Crystal & Case & Method & Remark & Shortest Ru–Al bond [Å] & Largest bond length d(Ru–Al) [Å] & min. Ru-Ru bond distance [Å] & Maximum Ru–Ru bond length [Å] & Ru–C bond length to the adsorbate [Å] & Ru–O bond length to the adsorbate [Å] \\
\hline
pristine RuAl(110) & surface Ru atom (bonded to 6 Al and 4 Ru, and to C and O of the adsorbate; 0.1 Å above the adsorbate-free surface's top heavy atom) beside reacted HCOOH (split into CHO2 (on Al and Ru) and H (on Ru)), coverage 1.00 per nm² & r²SCAN+rVV10 & other products may be lower & 2.52 & 2.70 & 2.89 & 3.09 & 2.29 & 2.31 \\